Computed values

TASK on r2SCAN geometries predicts that ZnTe (space group F-43m) doped with In to 1.1×10²¹ cm⁻³ (6.25% substitution of Zn) (regular array of uncharged dopant atoms, r2SCAN+rVV10-optimized cell of the undoped host, spin-orbit effects omitted) (remark: not checked against measurements) has a calculated mean energy of the majority-spin In s level in the gap (above the valence band edge) of 1.93 eV, a calculated bottom of the majority-spin In s level in the gap (above the valence band edge) of 1.72 eV, a calculated top of the majority-spin In s level in the gap (above the valence band edge) of 2.00 eV, a filling of the majority-spin In s level in the gap of 100 % and a share on In of the majority-spin In s level in the gap of 28 %.